Computed values

Formula, Space group, Case, Functional, Calculated energy band gap [eV], experiment
Co3Pt4Cu, P4/mmm, -, vdW-DF-cx, 0.00, -
Ag2BiF8, C2/m, -, LDA, 0.00, -
WNi3, P63/mmc, -, r2SCAN+rVV10, 0.00, -
SnGa4S7, No. 7, -2% biaxial strain in the (001) plane, r2SCAN, 2.87, "unstrained SnGa4S7 (monoclinic, Pc): band gap 3.1 eV"